Formula; System; Method; Remark; Result
bare tungsten(110); "MoO2Br2 adsorbed on a full inhibitor layer of (dimethylamino)trimethylsilane (bound by SiMe3(NMe2) → SiC5H14N* + ½ H2; 2.0 per nm²), 1.48 nm² cell, gas at 10 Pa"; transition-state theory on r²SCAN+rVV10; "not checked against measurements; with estimated vibrations"; log10 of the fractional coverage of physisorbed or chemisorbed intact molecules in equilibrium with the gas at 400 °C, not counting reactions 0.0
disordered RuO2 layer on Ru(0001), with 3.8 OH per nm² (a model of ruthenium's native oxide); "H2O adsorbed on a full inhibitor layer of aniline (bound by aniline + OH* → C6H6N* + H2O; 3.8 per nm²), 1.57 nm² cell, gas at 10 Pa"; transition-state theory on rev-vdW-DF2//r²SCAN+rVV10; "r2SCAN+rVV10 missed its lab check on layers' densities and losses; its electronic state is in doubt; one patch of a glass that a learned potential made"; log10 of the fractional coverage of physisorbed or chemisorbed intact molecules in equilibrium with the gas at 250 °C, not counting reactions -3.4